{"formula": "Y2NiRu", "sg": "Fm-3m", "case": "99Ru Mössbauer spectrum", "xc": "r²SCAN", "isomer shift against Ru metal (Ru) [mm/s]": 0.03, "quadrupole coupling (Ru) [mm/s]": 0.00}
{"formula": "YRuGa", "sg": "Pnma", "case": "recoil-free γ-ray resonance absorption by ruthenium-99", "xc": "r²SCAN", "isomer shift against Ru metal (Ru) [mm/s]": -0.27, "quadrupole coupling (Ru) [mm/s]": 0.52, "field gradient Vzz (Ru) [×10²¹ V/m²]": 6.70, "field gradient's asymmetry (Ru)": 0.09}
{"formula": "YV2Ru2", "sg": "I4/mmm", "case": "recoil-free γ-ray resonance absorption by ruthenium-99", "xc": "r²SCAN", "isomer shift against Ru metal (Ru) [mm/s]": 0.43, "quadrupole coupling (Ru) [mm/s]": -0.76, "field gradient Vzz (Ru) [×10²¹ V/m²]": -9.78, "field gradient's asymmetry (Ru)": 0.00}
{"formula": "BaRuAgP", "sg": "P4/nmm", "case": "recoil-free γ-ray resonance absorption by ruthenium-99", "xc": "r²SCAN", "isomer shift against Ru metal (Ru) [mm/s]": -0.38, "quadrupole coupling (Ru) [mm/s]": 0.46, "field gradient Vzz (Ru) [×10²¹ V/m²]": 5.98, "field gradient's asymmetry (Ru)": 0.00}
{"formula": "TiRuAs", "sg": "P-62m", "case": "recoil-free γ-ray resonance absorption by ruthenium-99", "xc": "r²SCAN", "isomer shift against Ru metal (Ru) [mm/s]": -0.44, "quadrupole coupling (Ru) [mm/s]": -0.24, "field gradient Vzz (Ru) [×10²¹ V/m²]": -3.06, "field gradient's asymmetry (Ru)": 0.76}
{"formula": "Y2RuZn16", "sg": "R3m", "case": "99Ru Mössbauer spectrum", "xc": "r²SCAN", "isomer shift against Ru metal (Ru) [mm/s]": -0.56, "quadrupole coupling (Ru) [mm/s]": 0.11, "field gradient Vzz (Ru) [×10²¹ V/m²]": 1.40, "field gradient's asymmetry (Ru)": 0.00}
{"formula": "Ti5RuIr4", "sg": "P4/mmm", "case": "99Ru Mössbauer spectrum", "xc": "r²SCAN", "isomer shift against Ru metal (Ru) [mm/s]": -0.04, "quadrupole coupling (Ru) [mm/s]": -0.23, "field gradient Vzz (Ru) [×10²¹ V/m²]": -3.02, "field gradient's asymmetry (Ru)": 0.00}